First-principles data

[ωB97M-V//ωB97X-D3(BJ)] gas-phase dissociative ionization e⁻ + MgCl(NHtBu) → MgCl + NHtBu⁺ (rearranged) + 2 e⁻ (remark: not checked against measurements): reaction threshold energy from thermochemistry at 0 K = 8.26 eV
[B2GP-PLYP-D3(BJ)//ωB97X-D3(BJ)] the gas-phase dissociative ionization e⁻ + VCl3(NMe2) → VCl2(NMe2)⁺ + Cl + 2 e⁻ (remark: not checked against measurements; spin-contaminated): reaction threshold energy from thermochemistry at 0 K = 11.18 eV
[CCSD(T)//ωB97X-D3(BJ)] reaction CHF2Cl(g) + e⁻ → CHF2(g) + Cl⁻(g) (remark: not checked against measurements): reaction threshold energy from thermochemistry at 0 K = 0.12 eV
[ωB97M-V//ωB97X-D3(BJ)] dissociative ionization of gaseous Co(CO)2(NO) by electron impact to give Co(CO)(NO) + CO⁺ + 2 e⁻ (remark: not checked against measurements; spin-contaminated): reaction threshold energy from thermochemistry at 0 K = 15.43 eV
[r²SCAN-D4//ωB97X-D3(BJ)] gas-phase dissociative electron attachment e⁻ + ZrCpMe3 → ZrMe3⁻ + Cp (remark: not checked against measurements): reaction threshold energy from thermochemistry at 0 K = 3.85 eV
[ωB97M-V//ωB97X-D3(BJ)] gas-phase electron-impact dissociative ionization e + MoOS2 → MoS2⁺ + O + 2e (remark: not checked against measurements): reaction threshold energy from thermochemistry at 0 K = 13.76 eV
[r²SCAN-D4//ωB97X-D3(BJ)] the gas-phase dissociative ionization e⁻ + W(OH)4 → W(OH)3 + OH⁺ + 2 e⁻ (remark: not checked against measurements; a ground state's spin is unsure): reaction threshold energy from thermochemistry at 0 K = 17.43 eV
[CCSD(T)//ωB97X-D3(BJ)] polar dissociation of an isolated SiH2I molecule to SiHI⁺ and H⁻ by electron impact (remark: not checked against measurements): reaction threshold energy from thermochemistry at 0 K = 10.54 eV
[r²SCAN-D4//ωB97X-D3(BJ)] gas-phase ion-pair formation e⁻ + GeMe2Cl2 → GeMe2Cl⁺ + Cl⁻ + e⁻ (remark: not checked against measurements): reaction threshold energy from thermochemistry at 0 K = 7.64 eV
[ωB97M-V//ωB97X-D3(BJ)] gas-phase dissociative ionization e⁻ + HNEt2 → NEt2⁺ (rearranged) + H + 2 e⁻, parent molecule: diethylamine: reaction threshold energy from thermochemistry at 0 K = 9.02 eV
[CCSD(T)//ωB97X-D3(BJ)] gas-phase dissociative electron attachment e⁻ + Al(SiMe3)Cl2 → AlCl2⁻ + SiMe3 (remark: not checked against measurements): reaction threshold energy from thermochemistry at 0 K = 0.78 eV
[ωB97M-V//ωB97X-D3(BJ)] gas-phase dissociative ionization e⁻ + Si(CH2SiMe3)(OMe)3 → Si(OMe)3⁺ + CH2SiMe3 + 2 e⁻ (remark: not checked against measurements): reaction threshold energy from thermochemistry at 0 K = 10.27 eV
[ωB97M-V//ωB97X-D3(BJ)] gas-phase dissociative electron attachment e⁻ + GaMe2Br → GaMeBr + CH3⁻ (remark: not checked against measurements): reaction threshold energy from thermochemistry at 0 K = 3.12 eV
[ωB97M-V//ωB97X-D3(BJ)] dissociative ionization of gaseous Zr(NH2)4 by electron impact to give Zr(NH2)3 + NH2⁺ + 2 e⁻ (remark: not checked against measurements): reaction threshold energy from thermochemistry at 0 K = 15.38 eV
[PBE0-D3(BJ)//ωB97X-D3(BJ)] gas-phase ion-pair formation e⁻ + CuCp(NH3) → Cu(NH3)⁺ + Cp⁻ + e⁻ (remark: not checked against measurements): reaction threshold energy from thermochemistry at 0 K = 7.22 eV
[ωB97M-V//ωB97X-D3(BJ)] non-resonant production of the fragment ion pair B⁺ + SiH3⁻ by electron impact on gaseous B(SiH3) (remark: not checked against measurements; a structure keeps a stray imaginary mode): reaction threshold energy from thermochemistry at 0 K = 9.38 eV
[r²SCAN-D4//ωB97X-D3(BJ)] reaction MoO2I(g) + e⁻ → MoOI(g) + O⁻(g) (remark: not checked against measurements): reaction threshold energy from thermochemistry at 0 K = 4.98 eV
[ωB97M-V//ωB97X-D3(BJ)] gas-phase electron-impact dissociative ionization e + MoO2HCl → MoO2Cl⁺ + H + 2e (remark: not checked against measurements): reaction threshold energy from thermochemistry at 0 K = 12.35 eV
[ωB97M-V//ωB97X-D3(BJ)] dissociative ionization of gaseous ZnH(NiPr2) by electron impact to give ZnH, rearranged NiPr2⁺ and 2 outgoing electrons (remark: not checked against measurements): reaction threshold energy from thermochemistry at 0 K = 8.19 eV
[CCSD(T)//ωB97X-D3(BJ)] gas-phase dissociative ionization e⁻ + SbCl2(NHMe) → SbCl2 + NHMe⁺ (rearranged) + 2 e⁻ (remark: not checked against measurements): reaction threshold energy from thermochemistry at 0 K = 8.66 eV
[r²SCAN-D4//ωB97X-D3(BJ)] the gas-phase dissociative ionization e⁻ + InFI → InF⁺ + I + 2 e⁻ (remark: not checked against measurements): reaction threshold energy from thermochemistry at 0 K = 10.82 eV
[CCSD(T)//ωB97X-D3(BJ)] gas-phase dissociative ionization e⁻ + GaMe(OH)2 → Ga(OH)2 + CH3⁺ + 2 e⁻ (remark: not checked against measurements): reaction threshold energy from thermochemistry at 0 K = 13.10 eV
[CCSD(T)//ωB97X-D3(BJ)] gas-phase dissociative ionization e⁻ + NEt3 → CH3CHN(CH2CH3)2⁺ + H + 2 e⁻, parent molecule: triethylamine: reaction threshold energy from thermochemistry at 0 K = 8.69 eV
[ωB97M-V//ωB97X-D3(BJ)] gas-phase dissociative electron attachment e⁻ + Si(CH2SiMe3)Cl3 → SiCl3 + CH2SiMe3⁻ (remark: not checked against measurements): reaction threshold energy from thermochemistry at 0 K = 3.28 eV